Formula & Space group & System & Method & Remark & Electron affinity [eV] & measured \\
\hline
orthorhombic Sr$_{2}$NbO$_{3}$N (100) surface & Cmcm & O termination above Sr, from the bulk band edges & HSE06 & - & 1.88 & - \\
Ba3SrS4 & P4/mmm & (111) surface, ending in BaS over SrS, from the bulk band edges & HSE06 & - & 1.86 & - \\
orthorhombic CeTeCl (001) surface & Pnma & Cl termination above Ce, from the bulk band edges & r2SCAN+rVV10 & - & 4.76 & - \\
orthorhombic BaGa$_{2}$B$_{2}$O$_{7}$ (110) surface & Cmcm & O termination above GaO$_{2}$, from the bulk band edges & HSE06 & - & 1.64 & - \\
PbSb2O6-type CaSb$_{2}$O$_{6}$ (10$\bar{1}$1) surface & - & O termination above O and Sb, from the bulk band edges & HSE06 & - & 4.10 & - \\
C20H12Cd3N14S6 & P-1 & (110) surface, ending in S (out of CS) over C (out of CS) and CdCN, from the bulk band edges & HSE06 & - & 3.71 & - \\
monoclinic CuCdAlTe$_{3}$ (010) surface & Cm & CuCdAlTe$_{3}$ termination above CuCdAlTe$_{3}$, from the bulk band edges & HSE06 & - & 3.67 & - \\
monoclinic Cs$_{2}$Mn(SO$_{4}$)$_{2}$·6H$_{2}$O (010) surface & P2$_{1}$/c & O termination above OH, from the bulk band edges & HSE06 & - & 1.04 & - \\
diamond (C) & - & (110) surface plane, a half-occupied layer of C termination above C, from the bulk band edges & HSE06 & - & 0.87 & electron affinity = 1.4 eV (diamond, single crystal, (110) face, oxygen-terminated surface, UPS) \\
triclinic MgSnF$_{4}$ (111) surface & P$\bar{1}$ & SnF termination above F, from the bulk band edges & r²SCAN & - & 1.98 & - \\
La2Mo3O12 & C2/c & (010) surface, ending in 4 O over 2 O, from the bulk band edges & r²SCAN & - & 3.68 & - \\
CuCd2GaSe4 & I-42m & (101) surface, ending in half a plane of Cu over Se, from the bulk band edges & HSE06 & - & 4.48 & - \\
ScVPt2Sn2 & Pmn21 & (011) surface, ending in ScPt0.5 (out of ScPtSn) over Sn, from the bulk band edges & HSE06 & - & 2.95 & - \\
Y2(CO3)3 & I213 & (111) surface, ending in 3 O over 3 O and YC3O3, from the bulk band edges & r²SCAN & - & 2.01 & - \\
orthorhombic GaSbO$_{4}$ (010) surface & Cmmm & O termination above GaSbO$_{2}$, from the bulk band edges & HSE06 & - & 6.02 & - \\
TlTbSe2 & R-3m & (10-110) surface, ending in Se over TlTb, from the bulk band edges & r2SCAN+rVV10 & 4f levels left out & 3.10 & - \\
monoclinic WCoCa$_2$O$_6$(10$\bar{1}$) slab & P2$_1$/c & top layer O, then O, from the bulk band edges & HSE06 & - & 3.28 & - \\
Ga2Al4O9 & P-3c1 & (0001) surface, ending in Ga over 3 O, from the bulk band edges & r²SCAN & - & 1.10 & - \\
pyrochlore Bi$_{2}$Sn$_{2}$O$_{7}$ (100) surface & - & a half-occupied layer of Bi$_{2}$Sn$_{2}$ termination above O, from the bulk band edges & r²SCAN & - & 2.41 & - \\
trigonal NiIrF$_{6}$ (0001) surface & P$\bar{3}$1c & 3 F termination above Ir, from the bulk band edges & r²SCAN & - & 8.03 & - \\
tetragonal LuCu$_{2}$O$_{4}$ (211) surface & I4$_{1}$/a & Cu termination above O, from the bulk band edges & HSE06 & - & 3.31 & - \\
orthorhombic Pb$_{3}$SnTe$_{4}$ (010) surface & Pmn2$_{1}$ & Te termination above Sn, from the bulk band edges & HSE06 & - & 3.52 & - \\
cubic NaH (210) surface & Fm$\bar{3}$m & NaH termination above NaH, from the bulk band edges & r²SCAN & - & 0.23 & - \\
monoclinic NaNd$_{2}$OsO$_{6}$ (001) surface & P2$_{1}$/c & a half-occupied layer of Nd termination above O, O, O, NaOs, O, O, O, 2 Nd and O, from the bulk band edges & HSE06 & 4f levels left out & 0.92 & - \\
La8Cu3O16 & P1 & (010) surface, ending in O over LaO, from the bulk band edges & HSE06 & - & 3.18 & - \\
orthorhombic Ba$_{2}$SrAs$_{4}$ (101) surface & Fdd2 & As termination above As and 2 Ba, from the bulk band edges & r2SCAN+rVV10 & - & 2.66 & - \\
trigonal BaCu$_{2}$GeS$_{4}$ (10$\bar{1}$0) surface & P3$_{1}$21 & a half-occupied layer of S termination above Ge, from the bulk band edges & HSE06 & - & 2.93 & - \\
Sm3InS6 & Pnnm & (010) surface, ending in half a plane of In over S, from the bulk band edges & HSE06 & 4f levels left out & 5.03 & - \\
monoclinic La$_{2}$Ti$_{2}$SiO$_{9}$ (010) surface & C2/m & Ti (out of TiO$_{4}$) termination above 4 O (out of TiO$_{4}$) and O, from the bulk band edges & r²SCAN & - & 3.87 & - \\
InGaVF6 & P312 & (11-20) surface, ending in F over F, F and InGaV, from the bulk band edges & HSE06 & - & 2.15 & - \\
orthorhombic YBO$_{2}$Se (130) surface & Cmc2$_{1}$ & Se termination above O, from the bulk band edges & r²SCAN & - & 3.51 & - \\
HoBi2O4Br & P4/mmm & (001) surface, ending in half a plane of Br over Bi, from the bulk band edges & HSE06 & 4f levels left out & 5.05 & - \\